DFT results

| formula | space group | theory | result |
|---|---|---|---|
| CaMnRhGe₂ | I4̄m2 | r2SCAN meta-GGA | ω_p 2.61 eV; rms electron group velocity at E_F 3.21 ×10⁵ m/s; interconnect figure of merit ρλ 24.6 ×10⁻¹⁶ Ω m²; lowest free-carrier plasma energy 2.19 eV; largest principal plasma frequency 2.80 eV; electrical resistivity times electron mean free path (ρ·λ) for transport along the best axis 21.2 ×10⁻¹⁶ Ω m² |
| CaScPt₂Ga | I4̄m2 | r2SCAN meta-GGA | ω_p 4.07 eV; rms electron group velocity at E_F 5.18 ×10⁵ m/s; interconnect figure of merit ρλ 16.0 ×10⁻¹⁶ Ω m²; lowest free-carrier plasma energy 3.94 eV; largest principal plasma frequency 4.13 eV; electrical resistivity times electron mean free path (ρ·λ) for transport along the best axis 15.4 ×10⁻¹⁶ Ω m² |
| Sc2PdZn | Fm-3m | r2SCAN meta-GGA | ω_p 5.17 eV; rms electron group velocity at E_F 5.76 ×10⁵ m/s; interconnect figure of merit ρλ 10.8 ×10⁻¹⁶ Ω m² |
| CuAgGa₂ | R3m | r2SCAN meta-GGA | ω_p 8.33 eV; rms electron group velocity at E_F 11.4 ×10⁵ m/s; interconnect figure of merit ρλ 8.50 ×10⁻¹⁶ Ω m²; lowest free-carrier plasma energy 7.73 eV; largest principal plasma frequency 8.62 eV; electrical resistivity times electron mean free path (ρ·λ) for transport along the best axis 7.82 ×10⁻¹⁶ Ω m² |
| CoZn | P4/nmm | r2SCAN meta-GGA | ω_p 6.87 eV; rms electron group velocity at E_F 6.07 ×10⁵ m/s; interconnect figure of merit ρλ 8.56 ×10⁻¹⁶ Ω m²; lowest free-carrier plasma energy 6.33 eV; largest principal plasma frequency 7.13 eV; electrical resistivity times electron mean free path (ρ·λ) for transport along the best axis 7.35 ×10⁻¹⁶ Ω m² |
| HfNiGe2 | P4/nmm | r2SCAN meta-GGA | ω_p 4.19 eV; rms electron group velocity at E_F 4.65 ×10⁵ m/s; interconnect figure of merit ρλ 13.9 ×10⁻¹⁶ Ω m²; lowest free-carrier plasma energy 3.53 eV; largest principal plasma frequency 4.48 eV; electrical resistivity times electron mean free path (ρ·λ) for transport along the best axis 11.7 ×10⁻¹⁶ Ω m² |
| SrPd₂Al₉ | I4₁/amd | r2SCAN meta-GGA | ω_p 3.57 eV; rms electron group velocity at E_F 4.57 ×10⁵ m/s; interconnect figure of merit ρλ 19.5 ×10⁻¹⁶ Ω m²; lowest free-carrier plasma energy 2.79 eV; largest principal plasma frequency 4.76 eV; electrical resistivity times electron mean free path (ρ·λ) for transport along the best axis 12.5 ×10⁻¹⁶ Ω m² |
| La₃ZnSn₃ | C2/m | r2SCAN meta-GGA | ω_p 1.73 eV; rms electron group velocity at E_F 2.37 ×10⁵ m/s; interconnect figure of merit ρλ 42.4 ×10⁻¹⁶ Ω m²; lowest free-carrier plasma energy 1.23 eV; largest principal plasma frequency 2.19 eV; electrical resistivity times electron mean free path (ρ·λ) for transport along the best axis 28.5 ×10⁻¹⁶ Ω m² |
| La6NiRhIn2 | P-1 | r2SCAN meta-GGA | ω_p 2.25 eV; rms electron group velocity at E_F 2.89 ×10⁵ m/s; interconnect figure of merit ρλ 30.3 ×10⁻¹⁶ Ω m²; lowest free-carrier plasma energy 1.86 eV; largest principal plasma frequency 2.56 eV; electrical resistivity times electron mean free path (ρ·λ) for transport along the best axis 25.0 ×10⁻¹⁶ Ω m² |
| ZrAu₄Al₃ | R3̄m | r2SCAN meta-GGA | ω_p 4.66 eV; rms electron group velocity at E_F 6.75 ×10⁵ m/s; interconnect figure of merit ρλ 17.9 ×10⁻¹⁶ Ω m²; lowest free-carrier plasma energy 3.84 eV; largest principal plasma frequency 5.02 eV; electrical resistivity times electron mean free path (ρ·λ) for transport along the best axis 16.1 ×10⁻¹⁶ Ω m² |
| Sr₂CoCuSn₄ | Amm2 | r2SCAN meta-GGA | ω_p 2.45 eV; rms electron group velocity at E_F 3.80 ×10⁵ m/s; interconnect figure of merit ρλ 33.8 ×10⁻¹⁶ Ω m²; lowest free-carrier plasma energy 1.37 eV; largest principal plasma frequency 2.98 eV; electrical resistivity times electron mean free path (ρ·λ) for transport along the best axis 23.1 ×10⁻¹⁶ Ω m² |
| WMn2Ni9 | P4/mmm | r2SCAN meta-GGA | ω_p 2.50 eV; rms electron group velocity at E_F 2.16 ×10⁵ m/s; interconnect figure of merit ρλ 21.1 ×10⁻¹⁶ Ω m²; lowest free-carrier plasma energy 0.91 eV; largest principal plasma frequency 2.99 eV; electrical resistivity times electron mean free path (ρ·λ) for transport along the best axis 14.6 ×10⁻¹⁶ Ω m² |
| ScAgGa | P6₃/mmc | r2SCAN meta-GGA | ω_p 5.14 eV; rms electron group velocity at E_F 5.68 ×10⁵ m/s; interconnect figure of merit ρλ 11.4 ×10⁻¹⁶ Ω m²; lowest free-carrier plasma energy 4.19 eV; largest principal plasma frequency 6.64 eV; electrical resistivity times electron mean free path (ρ·λ) for transport along the best axis 7.33 ×10⁻¹⁶ Ω m² |
| Rh6ZnIn5 | Cmmm | r2SCAN meta-GGA | ω_p 4.65 eV; rms electron group velocity at E_F 8.06 ×10⁵ m/s; interconnect figure of merit ρλ 20.5 ×10⁻¹⁶ Ω m²; lowest free-carrier plasma energy 4.57 eV; largest principal plasma frequency 4.79 eV; electrical resistivity times electron mean free path (ρ·λ) for transport along the best axis 18.7 ×10⁻¹⁶ Ω m² |
| Ba2Pd6SiAs | R-3m | r2SCAN meta-GGA | ω_p 3.02 eV; rms electron group velocity at E_F 4.25 ×10⁵ m/s; interconnect figure of merit ρλ 25.0 ×10⁻¹⁶ Ω m²; lowest free-carrier plasma energy 2.48 eV; largest principal plasma frequency 3.26 eV; electrical resistivity times electron mean free path (ρ·λ) for transport along the best axis 22.5 ×10⁻¹⁶ Ω m² |
| LaIr2SnSb | P4/nmm | r2SCAN meta-GGA | ω_p 3.35 eV; rms electron group velocity at E_F 5.04 ×10⁵ m/s; interconnect figure of merit ρλ 22.7 ×10⁻¹⁶ Ω m²; lowest free-carrier plasma energy 1.74 eV; largest principal plasma frequency 3.91 eV; electrical resistivity times electron mean free path (ρ·λ) for transport along the best axis 16.6 ×10⁻¹⁶ Ω m² |
| BaCuSn₂ | Cmcm | r2SCAN meta-GGA | ω_p 3.86 eV; rms electron group velocity at E_F 7.19 ×10⁵ m/s; interconnect figure of merit ρλ 24.4 ×10⁻¹⁶ Ω m²; lowest free-carrier plasma energy 1.71 eV; largest principal plasma frequency 5.17 eV; electrical resistivity times electron mean free path (ρ·λ) for transport along the best axis 13.6 ×10⁻¹⁶ Ω m² |
| SrAlSi | P6̄m2 | r2SCAN meta-GGA | ω_p 4.00 eV; rms electron group velocity at E_F 6.28 ×10⁵ m/s; interconnect figure of merit ρλ 19.8 ×10⁻¹⁶ Ω m²; lowest free-carrier plasma energy 3.23 eV; largest principal plasma frequency 4.33 eV; electrical resistivity times electron mean free path (ρ·λ) for transport along the best axis 17.1 ×10⁻¹⁶ Ω m² |
| Mg₆Rh | Cmcm | r2SCAN meta-GGA | ω_p 4.92 eV; rms electron group velocity at E_F 6.57 ×10⁵ m/s; interconnect figure of merit ρλ 14.4 ×10⁻¹⁶ Ω m²; lowest free-carrier plasma energy 4.02 eV; largest principal plasma frequency 5.80 eV; electrical resistivity times electron mean free path (ρ·λ) for transport along the best axis 11.2 ×10⁻¹⁶ Ω m² |
| Ag₅Ge₂O₆ | P3̄1m | r2SCAN meta-GGA | ω_p 2.35 eV; rms electron group velocity at E_F 4.47 ×10⁵ m/s; interconnect figure of merit ρλ 42.0 ×10⁻¹⁶ Ω m²; lowest free-carrier plasma energy 1.21 eV; largest principal plasma frequency 3.69 eV; electrical resistivity times electron mean free path (ρ·λ) for transport along the best axis 17.8 ×10⁻¹⁶ Ω m² |
| Ni₃Pd₅ | P4/mmm | r2SCAN meta-GGA | ω_p 6.11 eV; rms electron group velocity at E_F 4.36 ×10⁵ m/s; interconnect figure of merit ρλ 7.79 ×10⁻¹⁶ Ω m²; lowest free-carrier plasma energy 5.56 eV; largest principal plasma frequency 6.36 eV; electrical resistivity times electron mean free path (ρ·λ) for transport along the best axis 6.85 ×10⁻¹⁶ Ω m² |
| ZnGa₃ | Pm3̄m | r2SCAN meta-GGA | ω_p 11.68 eV; rms electron group velocity at E_F 17.2 ×10⁵ m/s; interconnect figure of merit ρλ 6.39 ×10⁻¹⁶ Ω m² |
| La₂AuSn | P2₁/m | r2SCAN meta-GGA | ω_p 2.10 eV; rms electron group velocity at E_F 2.48 ×10⁵ m/s; interconnect figure of merit ρλ 29.9 ×10⁻¹⁶ Ω m²; lowest free-carrier plasma energy 1.78 eV; largest principal plasma frequency 2.45 eV; electrical resistivity times electron mean free path (ρ·λ) for transport along the best axis 23.7 ×10⁻¹⁶ Ω m² |
| CaMg₆Ga₂ | P4/mmm | r2SCAN meta-GGA | ω_p 5.31 eV; rms electron group velocity at E_F 8.50 ×10⁵ m/s; interconnect figure of merit ρλ 15.7 ×10⁻¹⁶ Ω m²; lowest free-carrier plasma energy 4.72 eV; largest principal plasma frequency 5.58 eV; electrical resistivity times electron mean free path (ρ·λ) for transport along the best axis 14.7 ×10⁻¹⁶ Ω m² |